Calculated properties

| crystal | space group | case | method | result |
|---|---|---|---|---|
| Ni<sub>7</sub>PdSi<sub>8</sub> | Cm | +2% (010) biaxial strain | r²SCAN | longest distance from Ni to its first shell of neighbours 2.768 Å; strain normal to the (010) plane -3.249 % |
| Cu<sub>5</sub>NiCo<sub>4</sub> | Cm | -1.2% (100) biaxial strain | GGA-PBEsol | longest distance from Ni to its first shell of neighbours 2.529 Å; strain normal to the (100) plane 1.149 % |